First-principles data

ordered Nb0.5Ta0.5C (space group P4/mmm) / LAK / average DOS within approximately ±0.2 eV of the Fermi level 0.322 states/eV per atom / mean carrier speed at the Fermi energy 9.079 10⁵ m/s